1. amorphous mixed oxide of indium, gallium and zinc in the atomic proportions 2:3:1, Ga atom (bonded to 4 O; 3.01 Å from the defect) at interstitial H (charge -1; as H on metal; nearest metals Ga at 1.6 Å, Ga at 2.3 Å, Ga at 2.5 Å, Ga at 2.7 Å and Ga at 3.0 Å): r2SCAN (remark: not checked against measurements; a learned potential made the glass; usually not the lowest form at this charge; without the cell's charged background, about 0.2 eV higher per unit of positive charge; with the core hole its sign may differ) initial-state Ga 1s core-level shift (CLS) from the mean Ga binding energy in the defect-free film 0.16 eV, initial-state Ga 1s core-level binding energy shift relative to the same atom in the defect-free structure -0.10 eV
2. α-alumina (R-3c, #167), Cu_i-Ca_Al, charge +1, spin 1/2, about C1 symmetry, nucleus: O with 1 Cu at 1.91 Å and 4 Al at 1.91 to 2.10 Å, 1.91 Å from the atom with the most spin: HSE06 p-projected spin magnetization within the atom's PAW sphere 0.066 electrons
3. Cu (Fm-3m), randomly placed Sb atoms on Cu sites, 12.0 per 100 lattice sites: PBEsol (remark: the lattice partly rebuilt itself on relaxing; a cell changed shape, which a film might not allow) RMS atomic displacement from lattice sites 0.30 Å, maximum principal strain across cells, referenced to the volume-matched perfect crystal, with an uncertainty of up to 2 percentage points 6.0 %
4. a Si dangling bond (backed by three O) with added F near the interface of nitrided SiO2 on Si0.75Ge0.25(110) strained to Si, 6.1 Å into the amorphous SiO2 from interface 1: HSE06 (remark: one site in one model) net magnetic moment (spin only) in charge state 0 0.00 μB, nearest-neighbor distance of the F atom, to Si, charge state 0 1.578 Å, intrinsic atomic orbital (IAO) partial charge of F in charge state 0 -0.54 e
5. 2H-WSe2 (P63/mmc) with Si on 2.08% of the Se sites (6.7×10²⁰ cm⁻³), bulk layered crystal, periodic array of neutral dopants, at the undoped r2SCAN+rVV10 lattice, no spin-orbit coupling: r²SCAN on r²SCAN+rVV10 geometries (remark: not checked against measurements; other states lie between the host-like edges) computed ΔE_g on doping (host-like band edges) 0.087 eV
6. ZrO2 with the monoclinic P21/c structure and dual cation substitution by Al (3.12%) and V (3.12%), zero pressure, one Zr30AlVO64 SQS: r2SCAN (remark: not checked against measurements) shortest lattice parameter of the pseudocubic cell 5.141 Å, intermediate pseudocubic lattice parameter 5.166 Å, longest pseudocubic axis 5.358 Å
7. InGaZnO4 (space group R3m) doped with 1.4×10²¹ cm⁻³ V on 11.1% of the In sites, gallium and zinc occupying different crystal layers, neutral dopant superlattice, r2SCAN cell parameters of the undoped host, site symmetry m (C_s), SOC excluded: HSE06 on r²SCAN geometries (remark: not checked against measurements; another form is close in energy, and other methods may prefer it; the relaxation didn't fully converge) total moment μ_tot per dopant 2 μB, V local moment 1.89 μB, spin magnetic moment on the atoms coordinating V -0.06 μB
8. the reaction Al(CH3CH(CH2)CH3)3* + ZrCpCl3* → Al(CH3CH(CH2)CH3)3Cl* + ZrCpCl2* on Al-terminated D023-ZrAl3(110): harmonic transition-state theory on r²SCAN+rVV10//rev-vdW-DF2 (remark: the same calculation in rev-vdW-DF2 missed its lab check on barriers; only an estimate, as no saddle converged; a reactant or product has no intact minimum) base-10 logarithm of the per-site reverse rate constant in s⁻¹ at 300 °C and unit coverages 4.7
9. clean InP(110) surface, Ti atom (in Cl3Ti; bonded to 3 Cl, and to P of the surface) of the adsorbed product of the step TiCl4 → TiCl3* + Cl*, surface concentration Γ = 0.68 nm⁻²: PBEsol ΔSCF on r²SCAN+rVV10 geometries (remark: its lab check passed, but had no case like this; its calibration, in a metal, may not carry over; the product may have lower forms; less sure, as electrons probably drifted into a level that the hole pulls down; less sure for a transition metal in a compound) BE(Ti 2p3/2) relative to E_vac of the surface prior to adsorption (single-line experimental calibration) 461.06 eV
10. wet-etch reaction in which aqueous NH2O⁻ breaks the Si-Si bond of silicon modeled as a SiHF2-SiH3 cluster, 3 additional explicit water molecules, 1 M etchant, associative mechanism: r²SCAN-D4/SMD//B3LYP-D4 (remark: this method missed its lab check) Gibbs free energy change from the separated reactants to the product complex at 25 °C -159.9 kJ/mol
11. β-Si3N4(0001) with 6.0 Si-H and 6.0 NH per nm², Hf atom (bonded to H and 4 Cl) of intact adsorbed HfCl4, coverage 0.67 per nm²: r²SCAN ΔSCF on r²SCAN+rVV10 geometries (remark: its lab check passed, but had no case like this; its calibration, in a metal, may not carry over; less sure, as electrons probably drifted into a level that the hole pulls down; less sure for a transition metal in a compound) BE(Hf 4f7/2) relative to E_vac of the surface prior to adsorption (single-line experimental calibration) 22.66 eV
12. oxygen vacancy with an added hydrogen atom near the interface of monoclinic HfO2(001) deposited on amorphous SiO2, m-HfO2 side of interface 2, defect-interface separation 0.8 Å: TASK (remark: one site in one model; shallow levels aren't counted; the passivant doesn't stay bonded at the defect; includes a wider rearrangement of the stack; its depth differs with its charge) stable charge state (E_F at VBM of monoclinic HfO2) 3 e, thermodynamically stable charge q with E_F at E_C of monoclinic HfO2 -1 e
13. orthorhombic (Pca2_1) Hf0.5Zr0.5O2(001) ferroelectric capacitor with Pd(110) electrodes at zero bias, 8 cation planes thick, ordered alloy, fcc Pd strained to fit the film, abrupt single-domain model, polarization counted from cubic fluorite, polarized from bottom to top, with one O moved from the film's outermost layer into the electrode at the top interface, one per 79 Å², neutral cell, planes counted from the interface that the polarization points away from: r²SCAN+rVV10 (remark: not checked against measurements; an electrode reconstructed; the defect may be spread over several sites) average Bader charge of the cations in cation plane 7 2.66 e, average Bader charge of the cations in cation plane 8 2.44 e
14. initially bare W(110), then modified (added O: 10.6 per nm²), recoil ejection of W from the surface, kick along the outward normal to the W atom, which has 10 W-W and 3 W-O bonds to the surface and lies 1.16 Å below the highest atom, 0.85 nm² cell at 0 K, one trajectory after a recoil of 17.97 eV: r²SCAN molecular dynamics m(W) within the atomic spheres at t = 107.4 fs 3.91 μB, m(W) within the atomic spheres at t = 132.34 fs 4.14 μB, m(W) within the atomic spheres at t = 164.15 fs 4.38 μB, m(W) within the atomic spheres at t = 198.2 fs 4.44 μB, m(W) within the atomic spheres at t = 233.77 fs 4.50 μB
15. gallium nitride (GaN), B_Ga-As_N, charge +2, atom: As with 1 N at 2.10 Å, 1 B at 2.16 Å and 3 Ga at 2.30 to 2.49 Å, part of the defect: r2SCAN ground-state Bader charge of As -0.34 e
16. glassy InGaZnO4, Ga atom (bonded to 4 O; to 5 O without the defect; 2.60 Å from the defect) at an O vacancy with one H 2.3 Å away (charge -1; as H on metal; the missing O was bonded to 1 In and 2 Ga; the metals nearest to the vacant site are Ga at 1.5 Å, Zn at 1.6 Å, Zn at 2.3 Å, Ga at 2.5 Å and Ga at 3.0 Å): HSE06 on r²SCAN geometries (remark: such values missed their lab check; a learned potential made the glass; metals trap two of the electrons, and in HSE06 such forms are almost never as stable as charge +1) ⁷¹Ga quadrupolar coupling constant C_Q 30.0 MHz
17. Ga-Zn-O in the amorphous phase (Ga:Zn at. ratio 1:2), Ga atom (with a share of the trapped electrons; neighbours O at 1.91 and 1.93 Å; nearest metal Zn at 2.57 Å; 2.3 Å from the defect) at an O vacancy holding one H (charge -1; as H on metal; the missing O was bonded to 1 Ga and 3 Zn; nearest metals Zn at 1.8 Å, Zn at 1.9 Å, Ga at 2.3 Å, Zn at 2.4 Å and Zn at 3.3 Å): LAK ΔSCF on r²SCAN geometries (remark: not checked against measurements; a learned potential made the glass; metals trap two of the electrons, and in HSE06 such forms are almost never as stable as charge +1; includes a lasting rearrangement of the glass; without the cell's charged background, about 0.2 eV higher per unit of positive charge) gallium 2p core-level binding energy minus its mean value in the film without defects 0.14 eV
18. a shorted capacitor of polar (Pca21) Hf0.5Zr0.5O2 (111) between Rh(111) electrodes, 6 cation planes thick, ordered alloy, fcc Rh strained to fit the film, abrupt single-domain model, polarization counted from cubic fluorite, with 1/2 H added for each outermost cation at its top interface, at the bottom electrode: r²SCAN+rVV10 (remark: this method missed its lab check; includes any change in the interface's bonding) electron barrier change ΔΦ_n upon polarization switching (away from the electrode minus toward it) -0.12 eV, λ_eff -0.017 Å
19. loss of one H atom from adsorbed CH3CH2OH to the Ru(0001) surface, leaving CH3CHOH* and H*, at a fluorine precoverage of 11.8 atoms per nm², surface cell area 1.02 nm²: r²SCAN+rVV10//rev-vdW-DF2 (remark: the same calculation in rev-vdW-DF2 missed its lab check on clean surfaces' barriers; it binds differently on the clean surface) change in apparent activation energy relative to the clean surface, both measured from the gas phase 0.35 eV
20. the reaction Al(N(CH3)2)F2* → Al(N(CH3)2)F* + F* on Al-terminated NiAl(100): RPBE//rev-vdW-DF2 reaction barrier measured from the adsorbed reactant 0.42 eV, transition-state level on the energy profile, with the gas-phase reactant as zero -1.60 eV
21. splitting of adsorbed MoOBr3 into adsorbed MoBr3 and one oxygen adatom on the silicon-terminated (10-11) plane of hexagonal MoSi2: optB88-vdW//rev-vdW-DF2 (remark: the same calculation in rev-vdW-DF2 missed its lab check; the surface itself rearranges; further bonds break past the saddle) reaction barrier measured from the adsorbed reactant 0.87 eV
22. unmodified gold (111), ordered monolayer of the phosphonic acid C2H7O3P (R-PO(OH)2 → RPO3H* + ½ H2, R = ethyl): optB88-vdW on rev-vdW-DF2 geometries (remark: not checked against measurements; without the herringbone reconstruction; a small difference, which magnifies errors) ΔE_rxn per additional molecule for a coverage change from 3.43 to 3.92 nm⁻² (exothermic if negative) -0.7 eV, ΔE_rxn per additional molecule for a coverage change from 3.92 to 4.58 nm⁻² (exothermic if negative) -1.0 eV
23. titanium monosilicide (TiSi) (Pnma, #62), vanadium incorporated on the titanium sublattice, chemical potentials bounded by the elemental phases or spontaneous vacancy formation, competing compounds not considered: r2SCAN (remark: not checked against measurements) solution energy of V under Ti-rich conditions, relative to bulk V 0.86 eV, solution energy of V under Si-rich conditions, relative to bulk V -0.75 eV
24. reactant complex of the gas-phase ligand exchange YCp3 + AlH3 → YHCp2 + AlH2Cp, multiplicity = 1: r²SCAN-D4//ωB97X-D3(BJ) (remark: not checked against measurements) H − H(separated reactants) at 298 K -57.6 kJ/mol
25. AlN(0001) with co-adsorbed H on surrounding sites, reaction GeH4(g) + NH2* → NH(GeH3)* + H2(g) (exchange with a surface group; the two bonds swap partners) at a surface Al atom, H coverage of 3/4 monolayer, adjacent Al-H group, surface supercell of 1.00 nm²: r²SCAN+rVV10 (remark: the surface rearranged as it relaxed) net charge of the reacting N atom from Bader analysis of the transition state -1.84 e, net charge of the reacting Ge atom from Bader analysis of the transition state 1.51 e
26. the gas-phase abstraction Mo(PhMe)2 + OH → Mo(cyclo[C(CH2)CHCHCHCHCH])(PhMe) + H2O: ωB97M-V//ωB97X-D3(BJ) (remark: this method missed its lab check on activation energies) ΔH‡ (298 K, doublet path, vs. separated reactants) -96.2 kJ/mol
27. molybdenum mononitride (MoN) (Pnma, #62), magnesium interstitial migration, axes b < c < a: r2SCAN QTAIM (Bader) net atomic charge of Mg at the saddle point 1.64 e, local magnetic moment on Mg in the transition state 0 μB, V_rel (saddle point) 21.4 Å3, minimum Mg-N distance at the transition state 1.89 Å, minimum Mg-Mo distance at the transition state 2.25 Å
28. cleavage of CCCHCC* into CCHCC* and C* on Al/Cu-terminated θ-CuAl2(101): harmonic transition-state theory on r²SCAN+rVV10//rev-vdW-DF2 (remark: the same calculation in rev-vdW-DF2 missed its lab check on barriers; the surface itself rearranges; the saddle has no imaginary mode on a rigid slab; the barrier may be too low, as DFT didn't follow the whole path) base-10 logarithm of the per-site reverse rate constant in s⁻¹ at 300 °C and unit coverages 5.5
29. HfS2/CuBiP2S6 heterostructure (monolayer on polar monolayer), polar layer strained into a √3×√3 on 1×1 coincidence cell at 30° rotation, its side without copper facing HfS2 and its dipole pointing the opposite way: rev-vdW-DF2 (remark: not checked against measurements) valence band discontinuity (E_v of HfS2 minus E_v of the polar layer) -0.126 eV, E_V − E_vac for HfS2 (E_vac taken beneath the polar layer) -6.196 eV, CBM of HfS2 relative to the CBM of the polar layer -0.980 eV, E_CBM(HfS2) − E_vac(below the polar layer) -5.000 eV
30. near-interface Ge dangling bond with three Ge back-bonds at GeO2/Ge(001), 1.5 Å into the Ge from interface 2, total charge 0, reaction: Ge-H + H′2 → Ge-H′ + HH′: r²SCAN+rVV10 (remark: one path at one site in one model; not checked against measurements) initial state (IS) energy with the noninteracting neutral passivated defect and H2 gas molecule as the reference 0.12 eV, transition-state energy relative to the isolated neutral passivated site and gas-phase H2 1.96 eV, energy of the reaction end point, taking the isolated charge-neutral passivated site plus H2(g) as zero 0.13 eV
31. dissociation of adsorbed Al(C2H5)3 into adsorbed Al(C2H5)2 and C2H5 on the Al/Sc-terminated Al3Sc(111) surface bearing 5.2 I atoms per nm², surface cell area 1.16 nm²: harmonic transition-state theory on rev-vdW-DF2 (remark: this method missed its lab check on clean surfaces' barriers; the saddle has no imaginary mode on a rigid slab; may be too fast, as any rise to the separated fragments isn't counted) log10 k_fwd (s⁻¹) at 200 °C 6.9, log10 k_fwd (s⁻¹) at 300 °C 7.7, log10 k_fwd (s⁻¹) at 400 °C 8.3
32. first intermediate in the aqueous oxidation of the Ge-Ge bond of GeH(GeH3)(OH)-GeH3 (a cluster model of germanium) by H2SO5, 3 further explicit waters, etchant at 1 mol/L, its parts already together, multistep oxidation; at this point: adduct: B3LYP-D4/C-PCM r(Ge–Ge_leaving) 2.441 Å